formula, space group, system, theory, remark, result
SrMg₂Zn₂, I4/mmm, "neutral Nᵢ defect, pure-element reservoirs, 25-atom supercell", r²SCAN, -, E_f -0.86 eV
Rb₂LiRhBr₆, P-3m1, -, HSE, -, formation energy from the elements -1.44 eV per atom
K₂Cr₂O₇, C2/c, "vanadium incorporated on the chromium sublattice, 1 of 8 replaced", HSE, -, unit-cell edge length a 13.32 Å; lattice constant b 7.534 Å; c-axis lattice parameter 7.508 Å; average distance from the dopant site to its 4 nearest neighbors 1.711 Å; change in average atomic volume 0.909 %
Cu₅Ge (100) surface, C2/m, film 15.3 angstroms in thickness, r²SCAN+SOC, -, E_vac − E_F 4.17 eV
In6AlP3As4, Cm, "Sn substituting for As (site 4 of 4), 1 in 12", optB88-vdW, -, DOS near E_F (about ±0.4 eV) 0.439 states/eV per atom
Mg3Nb6O11, P-3m1, -, optB86b-vdW, -, theoretical widest DOS gap near the Fermi level E_F 0.206 eV; theoretical energy of the lowest unoccupied state relative to the highest occupied state 0.206 eV
YSn₃, -, "(111)-oriented slab, thickness ~11 Å, Pd replacing the outermost Sn atoms", GGA-PBEsol, -, E_vac − E_F 3.17 eV
Y₆FeIn₂, P-62m, "neutral In_Y defect (14-fold site), cell size N_atoms = 27", GGA-PBEsol, -, DOS near E_F (about ±0.4 eV) 1.153 states/eV per atom; spin polarization ratio near the Fermi energy -1.89 %; total magnetization of the cell 0.343 μ_B; maximum local spin moment 0.698 μ_B
IrIn₂O₆ (001) surface, P4₂/mnm, film 9.8 angstroms in thickness, GGA-PBEsol, -, net magnetic moment μ 0.06 μB/atom
Cd2Zn4STeSe4, Cm, -, PET-OMat-S (machine-learned potential), -, modulus of rigidity (Hill average) 21.74 GPa; VRH-averaged elastic modulus E 56.94 GPa; highest phonon frequency at q = 0 for the cell used in the calculation 276.1 1/cm; ΔE_mix vs. Cm Cd₂Zn₄STe₅ and Cm Cd₂Zn₄SSe₅ 9.409 meV atom⁻¹; polycrystalline Poisson's ratio ν (Hill average) 0.309; polycrystalline longitudinal elastic wave velocity v_l 3.925 km s⁻¹
Sn₂HgBi₂ (100) surface, P4/mbm, film 12.9 angstroms in thickness, r²SCAN, -, DOS near E_F (about ±0.2 eV) 0.263 states/eV per atom
NiAs-type TiSe, P63/mmc, "Pt substituting for Ti, 1 in 18", HSE12s, -, DOS near E_F (about ±0.4 eV) 0.485 states/eV per atom
Hf₄S₃Se₄Te, Pm, "neutral Liᵢ defect, cell size N_atoms = 24", r²SCAN+D3(BJ), -, theoretical widest DOS gap near the Fermi level E_F 0.334 eV; theoretical energy of the lowest unoccupied state relative to the highest occupied state 0.000 eV
RuRhPt₂Al₄ (110) surface, P4mm, film 4.3 angstroms in thickness, HSE, doubtful, DOS near E_F (about ±0.2 eV) 0.376 states/eV per atom
Hf₅Si₃, P6₃/mcm, "Co_Si defect, 1 of 12 replaced", r²SCAN, -, unit-cell edge length a 7.841 Å; c-axis lattice parameter 5.507 Å; average distance from the dopant site to its 11 nearest neighbors 2.846 Å; change in average atomic volume -0.153 %
CuZnP2O7, C2, "N substituting for O (site 1 of 4), 1 in 28", r²SCAN, -, total magnetization of the cell 5 μ_B; maximum local spin moment 0.754 μ_B
CdAs₂, I4₁22, "Cu_As defect, 1 of 16 replaced", r²SCAN, -, substitution energy 1.76 eV
MoRh₂ (001) surface, Pnma, film 4.1 angstroms in thickness, GGA-PBEsol, -, surface energy 3.09 J/m^2
ScTeI, Pmmn, -, rVV10, -, atomic volume 34.0 Å3/atom
GaB₂P₃, Imm2, -, r²SCAN, -, harmonic average of the effective mass of holes over crystal directions 0.270 m_e
Zr₄IrGa (100) surface, I422, film 16.5 angstroms in thickness, WC, -, theoretical band-gap energy 0.00 eV
In2Ge2O7, Fd-3m, "Rh substituting for Ge, 1 in 8", r²SCAN, -, total magnetization of the cell 1 μ_B
Ag₂CdGeTeS₃, P1, -, GGA-PBEsol, -, formation energy from the elements -0.27 eV per atom
Co₃Ag₂Cu₂, I4mm, -, MACE-MPA-0 (machine-learned potential), -, formation energy from the elements 0.23 eV per atom